DFT results

We ran MACE-MPA-0 (machine-learned potential) on CaTaO3 in Pm-3m (on the lattice of SrTaO3) and found that its longitudinal speed of sound in a polycrystal is 5.888 km/s, its transverse speed of sound in a polycrystal is 2.776 km/s and its elastic Debye temperature is 391.7 K.
When InGa2SbAs2 in P3m1, no. 156 is calculated with PBE, the lowest optical phonon at the zone centre (negative if imaginary) is 39.27 cm⁻¹.
When ZrV3O8 in C2/m (-1% uniaxial strain along [010]) is calculated with PET-OMat-S (machine-learned potential), the volume is 10.9 Å³ per atom.
When W2Mn3Si in P63/mmc (spins alternating (0001) planes) is calculated with AM05, the density of states within about 0.4 eV of the Fermi level is 1.143 states/eV per atom, the largest spin moment on one atom is 1.241 μB and the energy relative to the ferromagnetic start is 8.26 meV per Mn atom.